[r2SCAN+rVV10] ZnAlPS in Pmn2_1: volume = 19.9 Å³/atom
[DD-r2SCANH with spin-orbit coupling] Zn3BeSe4 in P-43m: excess of the least direct gap over the band gap by DD-r2SCANH = 0.00 eV
[DFT (r2SCAN)] Ti2Zn2Al(010) in Cmmm: work function = 4.48 eV
[r2SCAN+rVV10] YZnSn2 in P4/nmm: density = 7.10 g/cm³, energy above competing phases = 21 meV/atom, cohesive energy = 3.76 eV/atom, states at Fermi level = 0.39 per eV per atom
[r2SCAN+rVV10] Sr2Sb in I4/mmm: bulk modulus = 31 GPa
[the study of adsorption in HSE06 (starting from r2SCAN's structures)] BaIr2Sb2 in P21/m, (100) surface: adsorption energy of O by HSE06 = 0.26 eV, adsorption energy of C by HSE06 = 2.69 eV, adsorption energy of C less that of O by HSE06 = 2.428 eV
[DFT (r2SCAN)] CuMgO2 in Cmme: volume = 9.4 Å³/atom
[DFT (r2SCAN)] Y3SiO in Pnma: density = 4.96 g/cm³, energy above competing phases = 76 meV/atom, cohesive energy = 5.61 eV/atom, states at Fermi level = 0.29 per eV per atom